First-principles data

Crystal; Symmetry; Functional; Remark; Result
Na2BaSrSb2; P-4m2; N12; -; "elastic constant C13 13.81 GPa; elastic constant C33 41.93 GPa; elastic constant C44 8.62 GPa; ν (Hill average) 0.299; longitudinal acoustic velocity (polycrystalline average) 3.183 km/s; polycrystalline transverse sound velocity 1.705 km/s"
Ti2GaC; R-3m; PBEsol; -; "elastic constant C13 68.98 GPa; elastic constant C33 273.1 GPa; elastic constant C44 87.12 GPa; isotropically averaged Drude plasma energy 3.900 eV; ωp (basal plane) 4.428 eV; Drude plasma frequency for light polarized along c 2.534 eV"
NiPdSi2; P4/mmm; PBEsol; doubtful: it relaxed to a cell whose proportions differ from the given one's by over 8%; "elastic constant C13 183.8 GPa; elastic constant C33 189.9 GPa; elastic constant C44 34.31 GPa; isotropically averaged Drude plasma energy 6.602 eV; ωp (basal plane) 6.543 eV; Drude plasma frequency for light polarized along c 6.717 eV"
Co2PtNiAl2; P4mm; PBEsol; -; "elastic constant C13 180.8 GPa; elastic constant C33 244.3 GPa; elastic constant C44 152.1 GPa; max. atomic spin moment ms 1.249 μ_B; ν (Hill average) 0.300; longitudinal acoustic velocity (polycrystalline average) 5.760 km/s"
CrRb2Br4; I4/mmm; PBEsol; -; "elastic constant C13 10.34 GPa; elastic constant C33 36.48 GPa; elastic constant C44 4.18 GPa; max. atomic spin moment ms 3.635 μ_B; ν (Hill average) 0.322; longitudinal acoustic velocity (polycrystalline average) 2.771 km/s"
ordered Cd0.75Zn0.25Te; R3m; PBEsol; -; "elastic constant C13 28.92 GPa; elastic constant C33 74.66 GPa; elastic constant C44 13.67 GPa; ν (Hill average) 0.337; longitudinal acoustic velocity (polycrystalline average) 3.308 km/s; polycrystalline transverse sound velocity 1.639 km/s"
ordered AuBr0.5I0.5; P42cm; rVV10; -; "elastic constant C13 17.72 GPa; elastic constant C33 28.26 GPa; elastic constant C44 8.53 GPa; ν (Hill average) 0.348"
CdBaTe2; I-4m2; PBEsol; -; "elastic constant C13 26.14 GPa; elastic constant C33 69.74 GPa; elastic constant C44 12.47 GPa; ν (Hill average) 0.315; longitudinal acoustic velocity (polycrystalline average) 3.139 km/s; polycrystalline transverse sound velocity 1.632 km/s"
ordered MgS0.2Se0.2Te0.6; R3m; PBEsol; -; "elastic constant C13 27.96 GPa; elastic constant C33 68.86 GPa; elastic constant C44 10.61 GPa; ν (Hill average) 0.355; longitudinal acoustic velocity (polycrystalline average) 4.090 km/s; polycrystalline transverse sound velocity 1.938 km/s"
ordered In0.2Al0.8P; R3m; PBEsol; -; "elastic constant C13 45.35 GPa; elastic constant C33 157.8 GPa; elastic constant C44 37.03 GPa; ν (Hill average) 0.281; empirically predicted hardness HV 6.378 GPa; longitudinal acoustic velocity (polycrystalline average) 6.874 km/s"
AlRh2Mo; P4/mmm; r²SCAN; -; "elastic constant C13 185.0 GPa; elastic constant C33 371.7 GPa; elastic constant C44 172.3 GPa; ν (Hill average) 0.261; longitudinal acoustic velocity (polycrystalline average) 6.711 km/s; polycrystalline transverse sound velocity 3.815 km/s"
Zn2CdBe3Se6; P3m1; PBEsol; -; "elastic constant C13 38.23 GPa; elastic constant C33 152.7 GPa; elastic constant C44 24.88 GPa; ν (Hill average) 0.298; longitudinal acoustic velocity (polycrystalline average) 4.630 km/s; polycrystalline transverse sound velocity 2.485 km/s"